α-cristobalite SiO2(101) with 4.9 Q³ silanols/nm², surface O atom (bonded to H and Si, and to Al of the adsorbate; donating an H bond to O; level with the adsorbate-free surface's top heavy atom) beside intact adsorbed Al(iPr)3, coverage 0.61 per nm²; r2SCAN ΔSCF on r2SCAN+rVV10 geometries (remark: its lab check passed, but had no case like this); E_B(O 1s) (adsorbate-free surface E_vac = 0, calibrated to one experimental line): 539.30 eV; O 1s relative binding energy (substrate line set to zero): 1.32 eV; initial-state O 1s chemical shift referenced to the substrate signal: 1.18 eV; final-state (screening) contribution to the O 1s binding energy shift from the substrate line: 0.14 eV